Computed values

| Formula | Space group | System | Method | Calculated direct band gap [eV] | measured |
|---|---|---|---|---|---|
| HfSiO4 | I4_1md, tetragonal | - | HSE06@PBE | 5.094 | - |
| Sr2MgWO6 | I4/m | at 10 GPa | HSE06@PBE | 4.873 | Sr2MgWO6 (I4/m) at ambient pressure: optical gap 3.6 eV (onset of absorption, approximate) |